Simulation summary

Within HSE06 on r²SCAN geometries, an In atom (bonded to 5 O; 2.26 Å from the defect) at an O vacancy with one H 4.1 Å away (charge +1; as H on metal; the missing O was bonded to 4 In; the metals nearest to the vacant site are In at 2.2 Å, In at 2.3 Å, In at 2.5 Å, In at 2.7 Å and Zn at 2.9 Å) in amorphous In-Zn oxide (In:Zn = 5:1) (remark: such values missed their lab check, which had only other elements; a learned potential made the glass) is found to have a ¹¹⁵In nuclear quadrupole coupling constant (C_Q) of -208 MHz.